## Sc6RuGa2 in P-62m, hexagonal
r2SCAN results
interband imaginary permittivity ε″ at 0.5 eV: 72
interband imaginary permittivity ε″ at 0.75 eV: 59
interband imaginary permittivity ε″ at 1 eV: 38
interband imaginary permittivity ε″ at 1.25 eV: 27
interband imaginary permittivity ε″ at 1.5 eV: 19
interband imaginary permittivity ε″ at 2 eV: 12

## half-Heusler CePtBi
r2SCAN+rVV10 results
electron occupation of the 6s subshell per bismuth atom: 1.6
VBM-referenced center of mass of the occupied Bi 6s partial DOS: -11.35 eV
electron occupation of the 6p subshell per bismuth atom: 3.4
VBM-referenced center of mass of the occupied Bi 6p partial DOS: -2.92 eV

## TiMoGaC in P-6m2, hexagonal
r2SCAN results
⟨q_Bader⟩(Ti): 1.49 e
⟨q_Bader⟩(Mo): 0.86 e
⟨q_Bader⟩(Ga): -0.63 e
⟨q_Bader⟩(C): -1.73 e

## HfNb4In in Cmmm, orthorhombic
r2SCAN results
L* (CIELAB colour): 80
CIELAB red-green coordinate a*: 0.00
b* value: 8
chroma (C*ab): 8

## Ge in P43212
r2SCAN results
in-plane (ab) electron effective mass: 0.11 mₑ
effective mass of electrons along the crystallographic c axis: 0.15 mₑ
measured: Ge (Fd-3m): electron mass = 1.64 m_e (heavy electrons (larger of two masses)), electron mass = 0.08 m_e (smallest effective mass)

## Pb2ZnFeO6 in R3, rhombohedral
r2SCAN+U results
bulk modulus: 131 GPa

## LiB2PO6 in C2/c, monoclinic
r2SCAN results
conduction-band effective mass along the bc-plane normal: 0.55 mₑ
b-axis electron effective mass: 0.57 mₑ
effective mass of electrons along the crystallographic c axis: 0.72 mₑ

## ScMn3Si2 in P6/mmm, hexagonal
r2SCAN results
electron occupation of the 3d subshell per scandium atom: 1.9
scandium 3d band centre (filled states only, Fermi level at zero): -1.84 eV
electron occupation of the 3d subshell per manganese atom: 5.8
manganese 3d band centre (filled states only, Fermi level at zero): -2.72 eV
electron occupation of the 3p subshell per silicon atom: 3.2
silicon 3p band centre (filled states only, Fermi level at zero): -3.87 eV

## Sr2Au4Zn3Ge in P-4m2, tetragonal
r2SCAN results
N(EF): 0.33 per eV per atom

## Ni3IrSb8 in P2/m, monoclinic
r2SCAN results
shear modulus μ: 50.8 GPa
Young's modulus (Y): 131 GPa
Poisson coefficient: 0.29
density: 8.61 g/cc
bulk modulus B: 102 GPa
universal anisotropy factor AU: 1.4

## ScPd6As in P4/mmm
r2SCAN results
maximum ρλ over the transport axes: 26.8 ×10⁻¹⁶ Ω m²

## PdCuZn2 in Fm-3m, cubic
r2SCAN results
mean Pd Bader volume: 17.1 Å³
mean Cu Bader volume: 12.6 Å³
mean Zn Bader volume: 11.7 Å³